Calculated properties

We ran SevenNet-l3i5 (machine-learned potential) on GeZr2O6 (Immm) and found that its lowest optical phonon at the zone centre (negative if imaginary) is -244.2 cm⁻¹.